Computed values

amorphous InGaZnO4 with an O vacancy, quenched at a rate of 3 K/ps
functional: r2SCAN + transition-state theory
remark: a learned potential made the glass; not checked against measurements
σ(E_a) of the defect diffusivity across samples, q = +2, T = 100–400 °C: 0.34 eV

Os [P63/mmc], free-standing 3.09 nm thick (10-10) film, 26 atomic layers, both faces Os-terminated and cut 0.79 Å above the next layer, 300 K, current along [1-210], by projection on atomic spheres
functional: r2SCAN
remark: magnetic here, unlike the bulk, perhaps spuriously; functionals differ widely on its moments
proportion of the total ballistic conductance G_bal in atomic plane 1, counting from the top: 6.1 %
proportion of the total ballistic conductance G_bal in atomic plane 2, counting from the top: 4.8 %
proportion of the total ballistic conductance G_bal in atomic plane 3, counting from the top: 4.5 %
proportion of the total ballistic conductance G_bal in atomic plane 4, counting from the top: 3.7 %
proportion of the total ballistic conductance G_bal in atomic plane 5, counting from the top: 3.4 %
proportion of the total ballistic conductance G_bal in atomic plane 6, counting from the top: 4.0 %

asymmetric Σ51 (1 -4 0)/(-10 -2 7) grain boundary (48.9°) in bcc Mo with an interstitial C atom, rank 77 among 123 sites, lowest MLIP energy first, solute density 0.81 nm⁻²
functional: PBEsol + Landauer transport
remark: the same calculation in r2SCAN missed its lab check on pure metals' clean boundaries
ΔRA relative to the clean boundary: 0.036 fΩ m²
RA product: 1.02 fΩ m²
1 − T̄ for electrons incident from the (1 -4 0) grain (T̄ = mean transmission probability): 57.1 %
1 − T̄ for electrons incident from the (-10 -2 7) grain (T̄ = mean transmission probability): 55.0 %
Landauer–Büttiker conductance per unit area: 0.5505 ×10¹⁵ S/m²

tricarbonyl(1,3-cyclohexadiene)ruthenium adsorbed on α-cristobalite SiO2(101) with 2.4 OSiMe3 and 2.4 OH per nm², coverage 0.61 per nm², intact
functional: rev-vdW-DF2//r2SCAN+rVV10
remark: not checked against measurements; distant slab atoms move, so it may depend on the cell's size; one of several forms of this termination
E_ad (negative values indicate attraction to the surface): -0.50 eV